Simulation summary

Crystal, Space group, Functional, Volume [Å³/atom]
InPd4Mn2Sb, R-3m, DFT (r2SCAN), 16.4